| Compound | Symmetry | Theory | Static dielectric constant |
|---|---|---|---|
| Cr1 Mg1 O4 | C2/m | DFT-r2SCAN | 7 |